- the reaction CH2CH(O)CHC* → CHCH(O)CHC* + H* on Ir(111): harmonic transition-state theory on rev-vdW-DF2 (remark: this method missed its lab check on barriers) log₁₀ of the forward rate constant k_f (s⁻¹) at 200 °C 6.4, log₁₀ of the forward rate constant k_f (s⁻¹) at 300 °C 7.6, log₁₀ of the forward rate constant k_f (s⁻¹) at 400 °C 8.4, log10 k_b (s⁻¹ per site, unit coverages) at 300 °C 9.5